formula; case; method; remark; result
(Zn, Ge)-codoped w-GaN with Zn on 16.7% and Ge on 16.7% of cation sites; σ = 0, single SQS configuration, Ga₃₂Zn₈Ge₈N₄₈; r²SCAN+rVV10; the same calculation in HSE06 missed its lab check; computed bandgap (counting any defect levels) 1.22 eV
tetragonal polymorph of ZrO₂ (P42/nmc) with titanium replacing 6.25% of the host cations; epitaxially strained to the (001) plane of the polar phase at +1% biaxial strain, in its own lowest-energy orientation, single Zr₃₀Ti₂O₆₄ SQS; r²SCAN+rVV10; "not checked against measurements; the tetragonal cell is distorted, and is tetragonal only on average"; computed bandgap (counting any defect levels) 3.92 eV
Sn-alloyed polar Pca2₁ Hf₀.₅Zr₀.₅O₂ with Sn on 12.5% of cation sites; zero pressure, single Hf₁₄Zr₁₄Sn₄O₆₄ SQS realization, lowest switching path found with all atoms free to move independently, 32 f.u.; HSE06 on r²SCAN+rVV10 geometries; the saddle is unconfirmed; computed bandgap (at the transition state) 5.84 eV
layered hexagonal (held flat) ZnO with uncompensated vacancies on 4.17% of the O sites; Zn₄₈O₄₆ cell at its equilibrium lattice parameters; LDA; the same calculation in HSE06 missed its lab check; computed bandgap (counting any defect levels) 1.11 eV
zinc blende Al₀.₈₃Sc₀.₁₇N doped with 16.7% La on the cation sites; σ = 0, single SQS configuration, Al₃₂Sc₈La₈N₄₈; r²SCAN; the same calculation in HSE06 missed its lab check; computed bandgap (counting any defect levels) 2.46 eV
Sb-doped m-Hf₀.₅Zr₀.₅O₂ (P21/c), 18.8 cat% Sb, with 4.69% compensating O vacancies; σ = 0, single SQS configuration, Hf₁₃Zr₁₃Sb₆O₆₁; r²SCAN; not checked against measurements; computed bandgap (counting any defect levels) 2.28 eV
(Ca, Si)-codoped w-Al₀.₇₅Sc₀.₂₅N with Ca on 4.17% and Si on 4.17% of cation sites; σ = 0, single SQS configuration, Al₃₂Sc₁₂Si₂Ca₂N₄₈; r²SCAN; the same calculation in HSE06 missed its lab check; computed bandgap (counting any defect levels) 3.33 eV
wz-ZnO with a cation-site Sr concentration of 4.17%; zero stress, one Zn₄₆Sr₂O₄₈ SQS supercell, coherent switching path through the planar layered-hexagonal structure; HSE06 on r²SCAN+rVV10 geometries; -; computed bandgap (at the transition state) 2.76 eV